Computed values

| crystal | space group | case | method | remark | result |
|---|---|---|---|---|---|
| B2CaLi4O6 | Pnnm, #58 | interstitial hydrogen | r2SCAN with HSE06 band edges | - | (+1/-1) defect level above the top of the valence band 3.78 eV; (+1/-1) defect level below the bottom of the conduction band 2.91 eV |
| cubic indium sesquioxide | - | substitutional germanium on the indium site complexed with substitutional germanium on the indium site | hybrid DFT (HSE06) | - | magnetic moment (q = +2) 0 μ_B |
| Sc7Te | Cmcm | neutral Te vacancy, Te-rich | DFT (r2SCAN) | - | formation energy 3.79 eV |
| CaWO4 | I41/a | W on Ca's site | hybrid DFT (HSE06) | - | (+4/+3) defect level above the top of the valence band 1.41 eV; (+4/+3) defect level below the bottom of the conduction band 4.27 eV; (+3/+2) defect level above the top of the valence band 2.81 eV; (+3/+2) defect level below the bottom of the conduction band 2.88 eV; (+2/+1) defect level above the top of the valence band 4.10 eV; (+2/+1) defect level below the bottom of the conduction band 1.59 eV |
| delafossite AgO2Rh | R-3m, #166 | substitutional nitrogen on the oxygen site, in the growth regime where the defect forms most readily | r2SCAN with HSE06 band edges | further charges may be stable | formation energy ΔEf with the Fermi level at the center of the bandgap 2.48 eV |
| Bi2BrO4Tb | P4/mmm, #123 | missing oxygen atom, in the growth regime where the defect forms most readily | r2SCAN with HSE06 band edges | further charges may be stable | formation energy ΔEf with the Fermi level at the center of the bandgap -0.57 eV |
| GaScYZn (100) surface | F-43m, #216 | top layer ZnGa, then YSc and, on the other side, top layer YSc, then ZnGa | DFT (r2SCAN) | - | average surface formation energy 1.52 J/m2; mean direction-averaged surface stress (tensile positive) 0.9 N/m |
| Gd5Ru2 (001) surface | C2/c, #15 | top layer GdRu, then Gd | DFT (r2SCAN) | - | WF 3.25 eV |
| Ba3P2 | I-42d | (110) surface, ending in half a plane of Ba over Ba2P2, P, Ba, 2 P, Ba, P, Ba2P2, 6 Ba and Ba2P2, from the bulk band edges | r2SCAN+rVV10 | - | EA 2.25 eV |
| O2SSeSr2Zn2 | P3m1, #156 | missing sulfur atom | r2SCAN with HSE06 band edges | - | (+2/0) defect level above the top of the valence band 1.53 eV; (+2/0) defect level below the bottom of the conduction band 1.57 eV; (0/-1) defect level above the top of the valence band 2.77 eV; (0/-1) defect level below the bottom of the conduction band 0.33 eV; (-1/-2) defect level above the top of the valence band 3.01 eV; (-1/-2) defect level below the bottom of the conduction band 0.09 eV |
| Cu2Al2TeSe3 | C2 | N on Se's site, site 2b at 0 0.76 0.5, in the growth that favours it most | r2SCAN with HSE06 band edges | - | defect formation energy of the 0 charge state for EF at the valence band edge 2.90 eV; defect formation energy of the -1 charge state for EF at the valence band edge 2.98 eV |
| CdIn4P4Se | R3m | P on Se's site | hybrid DFT (HSE06) | - | (0/-1) defect level above the top of the valence band 0.06 eV; (0/-1) defect level below the bottom of the conduction band 1.19 eV |